Calculated properties

compound, space group, functional, remark, energy of formation [eV per atom]
Zr2As2O, No. 12, AM05, -, -1.60
SrMgCu2Zn2, No. 164, PBEsol, -, -0.15
BaPtCdSn2, No. 44, r2SCAN, -, -0.66
Sc2Co3PtAg2, Fmmm, PBEsol, -, -0.20
Mg4IrAgGe2, P-6m2, PBEsol, -, -0.27
Zn3SeTe2, No. 44, HSE06, doubtful: it includes the strain energy of another functional's geometry, -0.68
Ti3In2Al, P4/mmm, MACE-MPA-0 (machine-learned potential), -, -0.24
Y2Cu3Si, No. 166, r²SCAN+SOC, -, -0.35
TiMoZn4, No. 216, r2SCAN, -, -0.15
Cd3ZnSe3Te, No. 6, r²SCAN+SOC, -, -0.72
MoAl2, Cmmm, SevenNet-l3i5 (machine-learned potential), -, -0.22
SrMgNI, P63mc, r2SCAN, -, -1.06
WMoRhRu, No. 47, GAM, -, -0.01
sulvanite copper niobium sulfide, -, r2SCAN, -, -0.74
Sr4Br3Cl5, No. 6, PBEsol, -, -2.45
Zr2Co2Ag, No. 71, AM05, doubtful: it includes the strain energy of another functional's geometry, -0.20
Mo2BP, No. 194, revTPSS, -, -0.43
InAl3P3Sb, No. 38, HSE06, -, -0.43
Mg2InN, No. 194, HSE06, doubtful: it includes the strain energy of another functional's geometry, -0.47
SnGeAs2, No. 122, HSE06, -, 0.17
ScTi3Ag4, No. 107, PBEsol, -, -0.09
Mg2ScCu, No. 99, SCAN+rVV10, doubtful: it includes the strain energy of another functional's geometry, -0.15
AgBC4P4, P-43m, MS0, -, 1.02
Zr4O, No. 221, LDA, -, -1.32